Simulation summary

Within WC, In2SnMoO8 [Cmmm] is found to have a volume per atom of 13 Å³ per atom.
Within PBEsol, IrNi2Ge2Si [P4mm] is found to have a volume per atom of 14 Å³ per atom.